## N_O defect near the interface between amorphous Al2O3 and the amorphous InGaZnO4 beneath it, d = 1.8 Å from interface 2 into a-InGaZnO4, first shell 2 In / 2 Zn
r²SCAN results
remark: one site in one model; one charge is only metastable; the glass itself may hold the carrier; includes a wider rearrangement of the stack; not converged with the cell's size; an unsure charge correction; the same calculation in HSE06 missed its lab check
Fermi level above the amorphous InGaZnO4 VBM at which charge states +4 and +3 have equal formation energy: 1.76 eV
Fermi level above the amorphous InGaZnO4 VBM at which charge states +3 and +2 have equal formation energy: 2.17 eV

## O vacancy plus added NH near the interface between amorphous SiO2 and the amorphous InGaZnO4 beneath it, in the amorphous InGaZnO4, 2.2 Å away from interface 1
TASK results
remark: one site in one model; the glass itself may hold the carrier; the passivant doesn't stay bonded at the defect; a nearby site is lower; a lower state of another sort isn't counted; includes a wider rearrangement of the stack; an unsure charge correction; the same calculation in HSE06 missed its lab check
Fermi level above the amorphous InGaZnO4 VBM at which charge states +6 and +5 have equal formation energy: 0.25 eV